GGA-PBEsol run on Sb adatom on Mo(110) (remark: not checked against measurements) finished: adsorption energy from the free atom (negative if bound) = -5.029 eV
r²SCAN run on amorphous Ga-Zn oxide (Ga:Zn = 5:1), O atom (neighbours Ga at 1.82 Å (which has 5 O), Zn at 1.89 Å (4 O), Zn at 1.99 Å (3 O); 2.48 Å from the defect) at an O vacancy (charge 0; the missing O was bonded to 2 Ga and 2 Zn; nearest metals Zn at 1.6 Å, Ga at 1.6 Å, Zn at 2.2 Å, Ga at 2.3 Å and Ga at 3.2 Å) (remark: not checked against measurements; a learned potential made the glass; with the core hole its sign may differ) finished: initial-state O 1s binding-energy shift (relative to its element's mean in the defect-free film) = -1.17 eV, initial-state O 1s binding-energy shift (relative to the same atom without the defect) = -0.64 eV
r2SCAN-D4//ωB97X-D3(BJ) run on gas-phase ion-pair formation e⁻ + Ge(OH)(dmap) → Ge(dmap)⁺ + OH⁻ + e⁻, dmap: 1-dimethylamino-2-propoxo (remark: not checked against measurements) finished: thermochemical threshold energy at 0 K = 7.97 eV
DD-RSH-CAM run on alpha-GeTe (space group R3m), Mg interstitial (remark: a further charge may be stable; a lower state may be missing; this method missed its lab check) finished: highest stable charge = 2 e, lowest stable charge = 0.00 e
r2SCAN+rVV10 on rescaled r2SCAN geometries run on Ta (space group Im-3m), O interstitial, energetically preferred site, O with 6 neighboring Ta, referenced to O2 gas (remark: the same calculation in r2SCAN missed its lab check on heats of solution) finished: solution energy (without zero-point energy) = -4.29 eV, solution energy (with zero-point energy from r2SCAN) = -4.26 eV
LDA run on vacancy-compensated Gd-doped Pca2₁ HfO2, Gd on 6.25% of cation sites and vacancies on 1.56% of O sites, unstressed, a single quasi-random Hf30Gd2O63 supercell, uniform P reversal in which polar and spacer layers trade places (remark: not checked against measurements) finished: energy of the reversed state relative to the start, with the dopants left in place = 19.8 meV per formula unit, spontaneous polarization (half the charge switched along c) = 51.2 μC/cm²
r²SCAN run on C at the Ir(111)/β-Si3N4(0001) coincidence interface, areal solute density 1/1.60 nm⁻², commensurate 25:3 surface cells, θ = 30°, ε(Si3N4) = 3.2%, 3.2% (remark: not checked against measurements; an idealized interface, with no sites tried inside the Si3N4) finished: free-surface segregation energy from an interstitial site in bulk Ir (negative if bound) (solute on the Ir fracture surface) = -2.34 eV
LAK on r2SCAN geometries run on amorphous InGaZnO_x (In/Ga/Zn molar ratio 2/2/1), Ga atom (neighbours O at 1.85, 1.88, 1.91 and 2.01 Å; H at 1.63 Å; nearest metal In at 2.98 Å; 1.63 Å from the defect) at interstitial H (charge -1; as H on metal; nearest metals Ga at 1.6 Å, In at 1.9 Å, Ga at 2.7 Å, Zn at 3.1 Å and Ga at 3.2 Å) (remark: such values missed their lab check; a learned potential made the glass; usually not the lowest form at this charge) finished: quadrupole coupling C_Q of ⁷¹Ga = -17.1 MHz, field-gradient asymmetry η = 0.08
r²SCAN run on diamond-cubic Ge (Fd-3m) with 3.12% of its atoms replaced by Tl (1.4×10²¹ cm⁻³), periodically repeated neutral dopants, lattice constants fixed at the undoped r2SCAN values, no SOC, L-point conduction band edge (remark: not checked against measurements; the band edge that is followed isn't the host's outermost in this method) finished: calculated band gap of the undoped host = 0.448 eV
HSE06 on r2SCAN+rVV10 geometries run on polar Pca2₁ phase of HfO2 with 6.25 cat.% Ce, epitaxially strained to the (001) plane of the polar phase at 0% biaxial strain, in its own lowest-energy orientation, single Hf30Ce2O64 SQS (remark: not checked against measurements) finished: energy relative to the polar Pca21 film = 0.0 meV per formula unit
r2SCAN ΔSCF on r2SCAN+rVV10 geometries run on OH-terminated α-cristobalite SiO2(101) bearing 4.9 single Si–OH groups per square nanometer, C atom (in C4H11O2Si; bonded to 2 H, C and Si) of the adsorbed product of the step O-Si(nPr)(OMe)2* + H2O → O-Si(nPr)(OH)(OMe)* + MeOH (earlier: Si(nPr)(OMe)3 binds at O-H and loses OMe as MeOH), coverage 0.61 × 10¹⁴ cm⁻² (remark: not checked against measurements; the product may have lower forms) finished: core-level C 1s binding-energy shift (relative to C bonded to 2 H, C and Si in gaseous Si(nPr)(OMe)3) = 0.22 eV, initial-state part of the C 1s shift (relative to C bonded to 2 H, C and Si in gaseous Si(nPr)(OMe)3) = 0.74 eV, final-state (screening) part of the C 1s shift (relative to C bonded to 2 H, C and Si in gaseous Si(nPr)(OMe)3) = -0.52 eV
r²SCAN run on monoclinic (P21/c) ZrO2 with Ca on 3.12% of the cation sites and compensating vacancies on 1.56% of the O sites, clamped to the polar phase's (111) plane at +2% biaxial strain, in its own lowest orientation, one quasi-random Zr31CaO63 cell (remark: not checked against measurements) finished: mean static permittivity (at fixed strain) = 21.4, static permittivity normal to the film (at fixed strain, with its long axis at about 55° to the film's normal, its twofold axis at about 55° to the film's normal and the normal within its obtuse angle) = 22.4, mean optical permittivity = 4.93, lowest principal static permittivity (at fixed strain) = 18.0, middle principal static permittivity (at fixed strain) = 22.8, highest principal static permittivity (at fixed strain) = 23.3
LC-ωPBE-D3(BJ)/SMD//B3LYP-D4 run on breaking of the Si-O bond in a cluster model of SiO2, Si(OSiH3)3-OSiH3, on reaction with HF in the aqueous phase, 3 added explicit waters, c(etchant) = 1 mol/L, along the associative path (remark: this method missed its lab check; the change with temperature is unreliable) finished: log10 of the Eyring rate per bond in s⁻¹ (80 °C, 1 mol/L of etchant) = 0.9
r2SCAN+rVV10 run on OH/NH-covered β-Si3N4(0001), with 6.0 OH nm⁻² and 6.0 NH nm⁻², reaction O-H* + MoO2Br2 → O-MoOBr2(OH)*, lateral cell area: 1.50 nm² (remark: this method missed its lab check on barriers; a lower path may exist; the slab has a lower form) finished: activation barrier (from the adsorbed state) = 1.39 eV, transition-state energy (relative to the separated reactants) = 0.57 eV
LAK on r2SCAN geometries run on amorphous Ga-Zn-O with Ga:Zn = 1:2, Ga atom (neighbours O at 1.80, 1.82 and 1.87 Å; H at 1.69 Å; nearest metal Zn at 3.08 Å; 1.69 Å from the defect) at an O vacancy holding two H (charge +2; as one H on metal and a hydroxyl; the missing O was bonded to 2 Ga and 1 Zn; nearest metals Ga at 1.8 Å, Ga at 1.9 Å, Zn at 2.3 Å, Zn at 2.7 Å and Zn at 3.6 Å) (remark: such values missed their lab check; a learned potential made the glass) finished: quadrupole coupling C_Q of ⁷¹Ga = 19.5 MHz, field-gradient asymmetry η = 0.64
rev-vdW-DF2 run on SiH3OC(CH3)(CHC(CH3)(O)) on a PtSi(011) surface with an outermost Si layer (Miller indices for b < a < c) (remark: this method missed its lab check; a lower, chelated state may have been missed) finished: adsorption energy (negative if bound) = -2.52 eV, formation energy (against CH4(g), H2O(g), SiH4(g) and H2(g)) = 2.63 eV